Calculated properties

When chd adsorbed on Rh(111) precovered with 7.9 CO per nm² (1.01 nm² cell, chd: 1,3-cyclohexadiene) is calculated with rev-vdW-DF2, the nearest-neighbour C_ads–Rh_surf distance is 2.21 Å, the nearest-neighbour H_ads–Rh_surf distance is 1.94 Å, the d_max(C-C) within the adsorbate is 1.52 Å and the r(C–H) within the adsorbate is 1.15 Å.